Calculated properties

Formula & System & Functional & Remark & Last normal stress before it first gives way [GPa] \\
\hline
Σ5 (210)[001] symmetric tilt grain boundary in fcc Ir & uniaxial tensile strain along the GB normal, no Poisson contraction, 0 K, 30-site bicrystal, narrowest width 3.9 Å, GB separation 13 Å, cutoff energy 450 eV & RPBE & not checked against measurements & 23.1 \\
interstitial O at the Σ5 (210)[001] symmetric tilt grain boundary in fcc Cu & one O atom per 0.14 nm² of GB area, tension normal to the GB at 0 K, lateral lattice parameters fixed, 30-site bicrystal, minimum width 3.6 Å, GB spacing 12 Å & PBEsol & not checked against measurements & 6.6 \\